Calculations on electrons in Ba4SrAu2O8 (I4/mmm) with r2SCAN + spin-orbit coupling yield a Seebeck coefficient at 900 K and a carrier concentration of 1e+18 cm⁻³ of -640 uV/K, a Seebeck coefficient at 900 K and a carrier concentration of 1e+19 cm⁻³ of -442 uV/K, a Seebeck coefficient at 900 K and a carrier concentration of 1e+20 cm⁻³ of -251 uV/K and a Seebeck coefficient at 900 K and a carrier concentration of 1e+21 cm⁻³ of -95 uV/K.
With r2SCAN+U, we obtain for orthorhombic Ni<sub>2</sub>AlO<sub>4</sub> (Imma) (remark: has imaginary modes) a most negative vibrational frequency of the lattice of -279 cm-1.